Simulation summary

With HSE06+BSE, we obtain for ScZnAlO4 (R3m) (+2.4% uniaxial strain along [0001]) a binding energy of the lowest direct exciton of 0.488 eV, an energy of the lowest bright exciton of 4.420 eV and a refractive index at 589 nm with excitons of 2.008.
Calculations on tetragonal Mo2W2Nb3Ta (I4mm, No. 107) with WC yield a density of states within about 0.4 eV of the Fermi level of 0.712 states/eV per atom.